Computed values

compound	symmetry	theory	remark	mixing enthalpy with respect to C2/m Hf$_2$TaTe$_6$ and C2/m Zr$_2$TaTe$_6$ [meV per atom]
HfZrTaTe6	Cm	LDA	doubtful: it includes the strain energy of another functional's geometry	0.152